| Formula | Symmetry | Case | Theory | Work function [eV] |
|---|---|---|---|---|
| Ni2TaSi(10-11) surface | P63/mmc | without spin polarization | PBEsol | 4.78 |